DFT results

According to PBEsol + a Boltzmann size-effect model, ScRu3C (Pm-3m) (averaged over orientations, single crystal with fully diffuse surfaces) (remark: not checked against measurements; its bulk resistivity comes from a calculation that missed its lab check) has an electrical resistivity at T = 295 K for a square cross-section interconnect line with 5 nm width of 43.1 μΩ-cm, an electrical resistivity at T = 295 K for a square cross-section interconnect line with 10 nm width of 30.0 μΩ-cm, an electrical resistivity at T = 295 K for a square cross-section interconnect line with 20 nm width of 23.4 μΩ-cm and an electrical resistivity at T = 295 K for a square cross-section interconnect line with 50 nm width of 19.5 μΩ-cm.
At the RPBE + a Boltzmann size-effect model level, niobium (Nb) (Im-3m) (averaged over orientations, single crystal with fully diffuse surfaces) (remark: not checked against measurements; the phonons aren't converged) shows an electrical resistivity at T = 295 K for a square cross-section interconnect line with 5 nm width of 25.5 μΩ-cm, an electrical resistivity at T = 295 K for a square cross-section interconnect line with 10 nm width of 21.4 μΩ-cm, an electrical resistivity at T = 295 K for a square cross-section interconnect line with 20 nm width of 19.4 μΩ-cm and an electrical resistivity at T = 295 K for a square cross-section interconnect line with 50 nm width of 18.3 μΩ-cm.
According to r2SCAN + a Boltzmann size-effect model, AlB2-type tantalum diboride (P6/mmm) ((10-11) top surface, current along [-12-10], single crystal with fully diffuse surfaces) (remark: not checked against measurements; its bulk resistivity comes from a calculation that missed its lab check) has an electrical resistivity at T = 295 K for a square cross-section interconnect line with 5 nm width of 23.1 μΩ-cm, an electrical resistivity at T = 295 K for a square cross-section interconnect line with 10 nm width of 17.3 μΩ-cm and an electrical resistivity at T = 295 K for a square cross-section interconnect line with 20 nm width of 14.4 μΩ-cm.
At the PBEsol + a Boltzmann size-effect model level, ScNi (Pm-3m) (averaged over orientations, single crystal with fully diffuse surfaces) (remark: not checked against measurements; its bulk resistivity comes from a calculation that missed its lab check) shows an electrical resistivity at T = 295 K for a square cross-section interconnect line with 5 nm width of 22.7 μΩ-cm, an electrical resistivity at T = 295 K for a square cross-section interconnect line with 10 nm width of 15.2 μΩ-cm, an electrical resistivity at T = 295 K for a square cross-section interconnect line with 20 nm width of 11.5 μΩ-cm and an electrical resistivity at T = 295 K for a square cross-section interconnect line with 50 nm width of 9.39 μΩ-cm.
At the r2SCAN + a Boltzmann size-effect model level, Ta2N (P-3m1) (averaged over orientations, single crystal with fully diffuse surfaces) (remark: not checked against measurements; its bulk resistivity comes from a calculation that missed its lab check) shows an electrical resistivity at T = 295 K for a square cross-section interconnect line with 5 nm width of 39.0 μΩ-cm, an electrical resistivity at T = 295 K for a square cross-section interconnect line with 10 nm width of 28.6 μΩ-cm, an electrical resistivity at T = 295 K for a square cross-section interconnect line with 20 nm width of 23.6 μΩ-cm and an electrical resistivity at T = 295 K for a square cross-section interconnect line with 50 nm width of 20.8 μΩ-cm.
According to r2SCAN + a Boltzmann size-effect model, W2CoB2 (Immm) ((110) top surface, current along [1-11], single crystal with fully diffuse surfaces) (remark: not checked against measurements; its bulk resistivity comes from a calculation that missed its lab check) has an electrical resistivity at T = 295 K for a square cross-section interconnect line with 5 nm width of 46.7 μΩ-cm, an electrical resistivity at T = 295 K for a square cross-section interconnect line with 10 nm width of 33.6 μΩ-cm and an electrical resistivity at T = 295 K for a square cross-section interconnect line with 20 nm width of 27.0 μΩ-cm.
At the r2SCAN + a Boltzmann size-effect model level, L10 PdZn (P4/mmm) ((100) top surface, current in that plane and perpendicular to [010], single crystal with fully diffuse surfaces) (remark: not checked against measurements; its bulk resistivity comes from a calculation that missed its lab check) shows an electrical resistivity at T = 295 K for a square cross-section interconnect line with 5 nm width of 17.6 μΩ-cm, an electrical resistivity at T = 295 K for a square cross-section interconnect line with 10 nm width of 10.3 μΩ-cm and an electrical resistivity at T = 295 K for a square cross-section interconnect line with 20 nm width of 6.55 μΩ-cm.
According to r2SCAN + a Boltzmann size-effect model, MgAg<sub>2</sub>In (Fm-3m) ((111) top surface, current along [10-1], single crystal with fully diffuse surfaces) (remark: not checked against measurements; its bulk resistivity comes from a calculation that missed its lab check; the lattice has imaginary phonons at 295 K in one or more functionals) has an electrical resistivity at T = 295 K for a square cross-section interconnect line with 5 nm width of 33.0 μΩ-cm, an electrical resistivity at T = 295 K for a square cross-section interconnect line with 10 nm width of 19.5 μΩ-cm and an electrical resistivity at T = 295 K for a square cross-section interconnect line with 20 nm width of 12.6 μΩ-cm.
According to PBEsol + a Boltzmann size-effect model, Cu3Au-type HfRh<sub>3</sub> (averaged over orientations, single crystal with fully diffuse surfaces) (remark: not checked against measurements; its bulk resistivity comes from a calculation that missed its lab check) has an electrical resistivity at T = 295 K for a square cross-section interconnect line with 5 nm width of 25.8 μΩ-cm, an electrical resistivity at T = 295 K for a square cross-section interconnect line with 10 nm width of 18.4 μΩ-cm, an electrical resistivity at T = 295 K for a square cross-section interconnect line with 20 nm width of 14.7 μΩ-cm and an electrical resistivity at T = 295 K for a square cross-section interconnect line with 50 nm width of 12.4 μΩ-cm.
At the r2SCAN + a Boltzmann size-effect model level, VIr<sub>3</sub> (Pm-3m) ((001) top surface, current in that plane and perpendicular to [100], single crystal with fully diffuse surfaces) (remark: not checked against measurements; its bulk resistivity comes from a calculation that missed its lab check) shows an electrical resistivity at T = 295 K for a square cross-section interconnect line with 5 nm width of 33.7 μΩ-cm, an electrical resistivity at T = 295 K for a square cross-section interconnect line with 10 nm width of 22.1 μΩ-cm and an electrical resistivity at T = 295 K for a square cross-section interconnect line with 20 nm width of 16.3 μΩ-cm.
At the r2SCAN + a Boltzmann size-effect model level, Pd5AgP (P4/mmm) ((111) top surface, current along [1-10], single crystal with fully diffuse surfaces) (remark: not checked against measurements; its bulk resistivity comes from a calculation that missed its lab check) shows an electrical resistivity at T = 295 K for a square cross-section interconnect line with 5 nm width of 36.1 μΩ-cm, an electrical resistivity at T = 295 K for a square cross-section interconnect line with 10 nm width of 22.6 μΩ-cm and an electrical resistivity at T = 295 K for a square cross-section interconnect line with 20 nm width of 15.6 μΩ-cm.
According to PBEsol + a Boltzmann size-effect model, Cd<sub>3</sub>In (Pm-3m) ((111) top surface, current in that plane and perpendicular to [10-1], single crystal with fully diffuse surfaces) (remark: not checked against measurements; its bulk resistivity comes from a calculation that missed its lab check; the lattice has imaginary phonons at 295 K in one or more functionals) has an electrical resistivity at T = 295 K for a square cross-section interconnect line with 5 nm width of 23.6 μΩ-cm, an electrical resistivity at T = 295 K for a square cross-section interconnect line with 10 nm width of 15.7 μΩ-cm and an electrical resistivity at T = 295 K for a square cross-section interconnect line with 20 nm width of 11.6 μΩ-cm.